DFT results

HfZrTaNb2N5 (space group Imm2) / r2SCAN meta-GGA (remark: doubtful: the cell and its end members may not have kept one structure) / mixing energy relative to Zr2TaNb2N5 and Hf2TaNb2N5 in the Imm2 structure: -0.498 meV atom⁻¹